{"formula": "Ru solute at the Σ19 (116)/[1-10] symmetrical tilt grain boundary of bcc Mo", "case": "preferred segregation site, areal solute density 1/0.61 nm⁻²", "xc": "r2SCAN", "shortest Ru-Mo distance from the solute [Å]": 2.51, "Bader charge of the Ru solute [e]": -1.04, "Voronoi volume of the Ru solute [Å³]": 14.3}